{"compound": "bare Co(0001) slab", "system": "Cl atom (bonded to 3 Co of the surface) of the adsorbed product of the step TaCl5 → TaCl4* + Cl*, θ = 1.19 nm⁻²", "method": "r²SCAN on r²SCAN+rVV10 geometries", "remark": "the product may have lower forms", "net Bader charge of the chlorine atom in the ground state [e]": -0.54, "Cl Bader charge (core-hole state, incl. hole charge) [e]": -0.04, "gain in QTAIM electron population of the adsorbate due to the core hole (exaggerates the charge transfer)": 0.60}
{"compound": "(2×2) phase of fcc-site O on Ir(111) at 1/4 ML coverage", "system": "Cl atom (in ClSn; bonded to Sn) of reacted SnCl4 (split into ClSn (on Ir) and 3 × Cl (on Ir)), θ = 0.98 nm⁻²", "method": "r²SCAN on r²SCAN+rVV10 geometries", "remark": "other products may be lower", "net Bader charge of the chlorine atom in the ground state [e]": -0.47, "Cl Bader charge (core-hole state, incl. hole charge) [e]": 0.06, "gain in QTAIM electron population of the adsorbate due to the core hole (exaggerates the charge transfer)": 0.83}
{"compound": "clean Ge(100)-p(2×2) with buckled dimers", "system": "Cl atom (bonded to Al, and to Ge of the surface) of intact adsorbed AlMe2Cl, θ = 0.78 nm⁻²", "method": "r²SCAN on r²SCAN+rVV10 geometries", "remark": "at best metastable, as a reacted form is lower", "net Bader charge of the chlorine atom in the ground state [e]": -0.71, "Cl Bader charge (core-hole state, incl. hole charge) [e]": -0.04, "gain in QTAIM electron population of the adsorbate due to the core hole (exaggerates the charge transfer)": 0.29}
{"compound": "bare CoSi2(111), ending in a Si-Co-Si trilayer", "system": "Cl atom (bonded to W, and to Si of the surface; one of 2 alike) of intact adsorbed WOCl4, coverage 0.91 per nm²", "method": "r²SCAN on r²SCAN+rVV10 geometries", "remark": "partly dissociated, with a bond stretched by over 18%; at best metastable, as a reacted form is lower", "net Bader charge of the chlorine atom in the ground state [e]": -0.61, "Cl Bader charge (core-hole state, incl. hole charge) [e]": -0.04, "gain in QTAIM electron population of the adsorbate due to the core hole (exaggerates the charge transfer)": 0.60, "CLS_max − CLS_min for Cl 2p3/2 over like atoms (initial state) [eV]": 0.32}